DFT results

1. nickel(001) slab (Fm-3m), 5.2-Å-thick slab: PW91 magnetic moment 0.70 μB/atom
2. ilmenite-type cobalt titanate(0001) slab, 9.2-Å-thick slab: WC magnetic moment 0.60 μB/atom
3. Ru3Co(001) slab (C2/m), 9.1-Å-thick slab: DFT (PBEsol) (remark: doubtful) magnetic moment 0.29 μB/atom
4. β-FeB (Pnma), (001) surface, 7.9 Å film: DFT (PBEsol) magnetic moment 0.81 μB/atom
5. Fe2Ni3(001) slab (Immm), 19.0-Å-thick slab: DFT (PBE) magnetic moment 1.49 μB/atom
6. bcc Fe (Im-3m), (110) surface, 8.0 Å film: BLYP magnetic moment 2.62 μB/atom
7. Mn3Sn(0001) slab (P6_3/mmc), 8.5-Å-thick slab: DFT (r2SCAN) magnetic moment 2.43 μB/atom
8. TaVO4(010) slab (Cmmm), 13.5-Å-thick slab: DFT (PBE) magnetic moment 0.33 μB/atom
9. BiVSe4 (P2/m), sheet, 1 layer: DFT (LDA) (remark: doubtful: the cell's symmetry or starting geometry may have kept it from a lower structure) magnetic moment 0.02 μB/atom
10. GdYN2(110) slab (P4/mmm), 4.9-Å-thick slab: DFT (PBEsol) magnetic moment 1.75 μB/atom
11. FeNiB, (010) film, about 8 Å thick ({100} on the underlying tetragonal axes), with Co for the outermost Fe: DFT (r2SCAN) magnetic moment 0.77 μB/atom
12. beta-copper pyrophosphate(110) slab, 5.2-Å-thick slab: DFT (r2SCAN) magnetic moment 0.18 μB/atom